DFT results

| formula | functional | remark | activation energy in the easiest direction minus the bulk's [eV] | activation energy in the easiest direction minus the bulk's, plus the segregation energy [eV] |
|---|---|---|---|---|
| Ru diffusion along the Σ3 (111)[1-10] symmetric tilt grain boundary in fcc Ir | PBEsol | the same calculation in r2SCAN missed its lab check; not relaxed in its magnetic state | -0.79 | -0.83 |